- zinc blende GaN co-doped with 8.33% Be and 8.33% Zr on the cation sites, fully relaxed, single Ga₄₀Be₄Zr₄N₄₈ SQS: DFT-PBEsol (remark: not checked against measurements) total energy difference with respect to the wurtzite phase 6.7 meV per formula unit
- TiSi (space group Pnma), vacancy-assisted lanthanum migration, Si-site substitution plus Si vacancy, b < c < a cell convention: PBEsol on r²SCAN geometries (remark: not checked against measurements; the host rearranges differently round the pair and the lone vacancy; in the lowest pair an atom of Ti has filled the Si vacancy and left its own site empty) Eb(solute–vacancy), with Eb > 0 for attraction 2.07 eV
- α-quartz SiO2 (space group P3221), N on O's site next to interstitial Na, charge -1, spin 1/2, about C1 symmetry, nucleus: O with 2 Si at 1.59 to 1.66 Å, 1.66 Å from the atom with the most spin: DFT-HSE06 (remark: this charge is never the stable one) site-projected net spin of p character (PAW sphere) 0.007 electrons
- non-crystalline Zr₂Al₂O₇, reaction Al-O + HCl → Al-Cl + H-O of one molecule with one Al-O bond, at a representative 1.83 Å Al–O bond, attacked Al coordinated by 4 O, leaving O by 3 Al and 1 Zr at 92°, 101° and 110° to the bond: PBE0-D3(BJ) on r²SCAN+rVV10 geometries (remark: a learned potential made the glass; the molecule falls apart with no barrier; the attacked bond doesn't fully break) computed zone-centre energy gap of the cell at the product geometry 5.63 eV
- amorphous Al₂O₃ film on amorphous InGaZn₄O₇, O atom (bonded to 1 H at 0.97 Å and 3 Al at 1.91 to 1.98 Å; bonded to the added H; 1.8 Å into the amorphous Al2O3 from the interface) at interstitial H (charge +1; 1.1 Å into the amorphous Al2O3 from the interface) in a stack: r²SCAN ΔSCF on HSE06 geometries (remark: atoms' shifts narrowly missed their lab check; one small model of the interface) O 1s BE shift (reference: mean peak position inside the amorphous Al₂O₃, defect absent) 2.09 eV
- gas-phase protolysis SiH(N(CH3)2)3 + PH3 → CH3N(CH3)SiH(PH2)N(CH3)CH3 + HN(CH3)2: transition-state theory with Eckart tunneling on ωB97M-V//ωB97X-D3(BJ) (remark: this method missed its lab check on rates) base-10 logarithm of the high-pressure-limit probability of reaction per collision at 100 °C -24.9, base-10 logarithm of the high-pressure-limit probability of reaction per collision at 200 °C -20.6, base-10 logarithm of the high-pressure-limit probability of reaction per collision at 300 °C -17.8, base-10 logarithm of the high-pressure-limit probability of reaction per collision at 400 °C -15.8
- clean InP(110), reaction GaCl3(g) → GaCl2* + Cl* (dissociative adsorption; GaCl2 goes to the P atom and Cl to the In atom) at two bonded surface atoms (bare In and bare P), 1.47 nm² cell: transition-state theory on ωB97M-V//r²SCAN+rVV10 (remark: r2SCAN+rVV10 missed its lab check on barriers) log10 of the rate constant in s⁻¹ from the adsorbed state at 400 °C 6.7, log10 of the rate constant in s⁻¹ from the adsorbed state at 550 °C 7.9, log10 of the rate constant in s⁻¹ from the adsorbed state at 700 °C 8.7
- reaction AlCpI* → Al(Cp)* + I* on Al/Ir-terminated IrAl(110): harmonic transition-state theory on rev-vdW-DF2 (remark: this method missed its lab check on barriers; an adsorbate's ring lies on the surface, and has nearly left its metal; the saddle has no imaginary mode on a rigid slab; close to its periodic image, so may depend on the cell's size) log₁₀ of the forward rate constant kf (s⁻¹) at 200 °C 5.7, log₁₀ of the forward rate constant kf (s⁻¹) at 300 °C 6.8, log₁₀ of the forward rate constant kf (s⁻¹) at 400 °C 7.6
- layer of (001)-oriented m-HfO₂ with an amorphous SiO₂ underlayer, O atom (bonded to 1 H at 0.97 Å and 2 Hf at 2.03 to 2.18 Å; bonded to the added H; 0.1 Å into the monoclinic HfO2 from the interface) at an O vacancy with added 2 H (charge +4; 0.5 Å into the amorphous SiO2 from the interface) in a stack: DFT-HSE06 (remark: one small model of the interface; atoms move off their sites; the passivant doesn't stay bonded at the defect) IAO-derived net atomic charge q(O) in the ground state -0.73 e
- baddeleyite-type HfO₂, hafnium-site titanium neighboring an oxygen interstitial, spin-1/2 center with charge -1 and roughly C1 symmetry: DFT-HSE06 (remark: this charge is never the stable one) combined contribution of all hafnium atoms to the net spin magnetisation -0.04 electrons, combined contribution of all oxygen atoms to the net spin magnetisation 1.04 electrons, combined contribution of all titanium atoms to the net spin magnetisation 0.00 electrons
- Si(100)(2×1) with 0.5 ML OH and 0.5 ML H paired on each dimer, with OH confined to one side of the row, F atom (in a molecule with no bond to the surface; bonded to Cl; accepting an H bond from O; one of 2 alike) of intact adsorbed ClF3, adsorbed at an areal density of 0.85/nm²: r²SCAN+rVV10 (remark: the surface is metastable, as it has a lower form; at best metastable, as a reacted form is lower) fluorine–chlorine bond length 1.83 Å, H···A contact length of the accepted hydrogen bond (D = O) 1.87 Å, height above the topmost non-hydrogen atom of the adsorbate-free surface 0.9 Å
- (111)-oriented polar orthorhombic Hf₀.₅Zr₀.₅O₂ (space group Pca2_1) between short-circuited (0001)-oriented ruthenium electrodes, 6 cation planes thick, ordered alloy, hcp Ru strained to fit the film, abrupt single-domain model, polarization counted from cubic fluorite, with In in place of all the outermost cations and 1/2 O removed for each outermost cation at its top interface, polarized away from the top interface, planes counted from the interface that the polarization points away from: r²SCAN+rVV10 (remark: not checked against measurements) layer-averaged cation Bader charge (cation layer 1) 1.62 e, layer-averaged cation Bader charge (cation layer 2) 2.67 e, layer-averaged cation Bader charge (cation layer 3) 2.67 e, layer-averaged cation Bader charge (cation layer 4) 2.67 e, layer-averaged cation Bader charge (cation layer 5) 2.67 e, layer-averaged cation Bader charge (cation layer 6) 2.53 e
- initially bare Ru(10-10), after adsorbing 1.1 Br per nm², reaction Br(g) → Br(surface), 0.92 nm² cell: RPBE//r²SCAN+rVV10 (remark: r2SCAN+rVV10 missed its lab check; r2SCAN+rVV10's magnetism here may be an artefact) mean reaction energy between zero coverage and this coverage -3.18 eV
- dissociation step [Cr(C₂O₄)(H₂O)₄]⁺ = [Cr(C₂O₄)(OH)(H₂O)₃] + H⁺ (aqueous), ligand, in any protonation state: oxalate: r²SCAN-D4/SMD//B3LYP-D4 with 12 explicit outer waters (remark: the same calculation in ωB97M-V/SMD missed its lab check; the method's mean absolute error on like measurements is 2.6 log units) −log Ka at 25 °C 2.8
- H interstitial in low-density amorphous InGaZnO₄ (5.53 g/cm³), N = 168 atoms, sample 1, EF − E_CBM = 0, with respect to ½H₂: HSE06 (relaxed in HSE06) (remark: a learned potential made the glass; the activation energy is too high, to judge by measurements) combined formation (lowest) and long-range migration energy, E_f + Eb, in the +1 charge state 0.36 eV
- zinc-blende BAs, hydrogen in an interstitial position, μ_tot(q = 0) = 1 μB, μ_tot(q = -1) = 0 μB, q = 0 in a metastable atomic configuration: HISS (remark: such values missed their lab check) energy released on relaxing charge state 0 from the equilibrium geometry of charge state -1 to its own 0.20 eV, mean number of phonons emitted (Huang–Rhys factor) on relaxing in charge state 0 from the charge -1 geometry 7.7, effective phonon energy ħΩ in charge state 0, along the 0/-1 configuration coordinate 26 meV, energy released on relaxing charge state -1 from the equilibrium geometry of charge state 0 to its own 0.55 eV, mean number of phonons emitted (Huang–Rhys factor) on relaxing in charge state -1 from the charge 0 geometry 15, effective phonon energy ħΩ in charge state -1, along the 0/-1 configuration coordinate 38 meV
- (Zn, Ge)-codoped GaN in the rocksalt structure (8.33% and 8.33% of cation sites, respectively), fully relaxed, single Ga₄₀Zn₄Ge₄N₄₈ SQS: HSE06 on r²SCAN+rVV10 geometries (remark: not checked against measurements) valence band offset relative to the wurtzite phase (anion-aligned) -0.07 eV, LUMO level relative to the wurtzite phase's LUMO, aligned at the anions -1.09 eV
- amorphous Ga₂O₃ (a-Ga₂O₃), Ga atom (bonded to 5 O; 3.23 Å from the defect) at an O vacancy with one H 3.0 Å away (charge -1; as H on metal; the missing O was bonded to 3 Ga; the metals nearest to the vacant site are Ga at 1.0 Å, Ga at 1.8 Å, Ga at 2.5 Å, Ga at 3.0 Å and Ga at 3.2 Å): HSE06 on r²SCAN geometries (remark: such values missed their lab check; a learned potential made the glass; metals trap two of the electrons; includes a lasting rearrangement of the glass) NQCC C_Q for Ga-71 -13.1 MHz
- Al (space group Fm3̄m), bound vacancy–sulfur pair, S at a site neighboring 9 Al: RPBE on rescaled r²SCAN geometries (remark: not checked against measurements) binding energy of interstitial sulfur to the vacancy excluding ZPE (positive for attraction) 1.68 eV, vacancy trap binding energy for the sulfur interstitial (attraction positive, r2SCAN ZPVE included) 1.72 eV
- initially bare Cu(100), then modified (added Cl: 1.0 per nm²), recoil ejection of Cu from the surface, kick along the outward normal to the Cu atom, which has 8 Cu-Cu and 1 Cu-Cl bonds to the surface and lies 1.67 Å below the highest atom, 1.01 nm² cell at 0 K: r²SCAN molecular dynamics (remark: not checked against measurements) estimated final outward KE of ejected Cu following a recoil of 5.337 eV 0.07 eV, estimated final outward KE of ejected Cu following a recoil of 5.631 eV 0.37 eV, estimated final outward KE of ejected Cu following a recoil of 6.438 eV 1.21 eV
- amorphous In-Ga-Zn-O (In:Ga:Zn = 1:2:1), O atom (bonded to 2 In and 1 Zn; 3.40 Å from the defect) at an O vacancy (charge +2; the missing O was bonded to 2 In and 1 Ga; nearest metals Ga at 2.4 Å, In at 2.4 Å, In at 2.4 Å, Zn at 3.0 Å and In at 3.6 Å): LAK on r²SCAN geometries (remark: such values missed their lab check; a learned potential made the glass) nuclear quadrupole coupling constant C_Q of ¹⁷O -4.63 MHz
- gaseous P(NH2)(OtBu)2⁻, doublet, in loosely held pieces, anion of: aminobis(tert-butoxy)phosphine: ωB97X-D3(BJ) (remark: the ion is at best metastable) Hirshfeld atomic charge of P 0.12 e, Hirshfeld spin population on the P atom 0.00
- H/Ge(110) surface, H-covered everywhere but the reaction site, reaction PCl3(g) → PCl2* + Cl* (dissociative adsorption) at two bonded surface atoms (bare Ge and bare Ge), A = 1.36 nm² per surface cell: transition-state theory on rev-vdW-DF2//r²SCAN+rVV10 (remark: r2SCAN+rVV10 missed its lab check on barriers; a lower path may exist) log10 of the number of barrier crossings per second per free site from the gas at 1 Torr, 300 °C 1.0, log10 of the number of barrier crossings per second per free site from the gas at 1 Torr, 400 °C 1.0, log10 of the number of barrier crossings per second per free site from the gas at 1 Torr, 500 °C 1.1, log10 of the rate constant in s⁻¹ from the adsorbed state at 300 °C 9.7, log10 of the rate constant in s⁻¹ from the adsorbed state at 400 °C 10.2, log10 of the rate constant in s⁻¹ from the adsorbed state at 500 °C 10.5
- C_O defect near the interface between amorphous HfO₂ and the amorphous InGa₃Zn₂O₈ beneath it, 6.8 Å into the a-InGa₃Zn₂O₈ from interface 2: HISS (remark: one site in one model; a metastable level in HSE06; includes a wider rearrangement of the stack; the same calculation in HSE06 missed its lab check) (+3/+2) charge transition level above the a-InGa₃Zn₂O₈ VBM 2.34 eV